At the RPBE level, the Pt_2 cluster on Ru(0001) with a 1/4 ML (2×2) O overlayer in hcp hollow sites (unreacted with the surface) (remark: the same calculation in r2SCAN+rVV10 missed its lab check; rests on an intact structure that is metastable against reacting with the surface) shows an energy of the heaped or upright form less the flat-lying form of 1.72 eV. According to LDA, polar orthorhombic (Pca21) HfO2 with Sr on 6.25% of the cation sites and compensating vacancies on 3.12% of the O sites ((111) film at +2% biaxial strain, one quasi-random Hf30Sr2O62 cell, single domain, axis 1 the long one and 3 along the polarization as counted from fluorite) (remark: not checked against measurements; the polar phase is strongly distorted) has a piezoelectric stress constant e33 of -1.01 C/m², a piezoelectric stress constant e31 of -0.95 C/m², a piezoelectric stress constant e32 of -1.46 C/m², a piezoelectric stress constant e15 of -0.09 C/m² and a piezoelectric stress constant e24 of 0.52 C/m². According to r²SCAN ΔSCF on r²SCAN+rVV10 geometries, a Si atom (bonded to 3 C and Cl) of intact adsorbed SiMe3Cl on bare, unpassivated (100) MgO (coverage 0.71 per nm²) (remark: its lab check passed, but had no case like this; at best metastable, as a reacted form is lower) has a Si 2p3/2 core-electron binding energy (CEBE) from the adsorbate-free substrate's vacuum level on a scale anchored to one measured line of 106.46 eV. According to r²SCAN+rVV10, the band of the Mo-Cl stretch of Cl bonded to Mo (mixed with the motion of the slab's own bonds; one mode per cell) at the reacting site after the step MoO2Cl2 → MoO2Cl* + Cl* on bare Si(100), with buckled dimers (p(2×2)) (1.2 nm² cell) (remark: the product may have lower forms) has an average length of the bonds undergoing the stretching vibration of 2.288 Å and a Cartesian interatomic force constant along the bond of 13.1 eV/Å².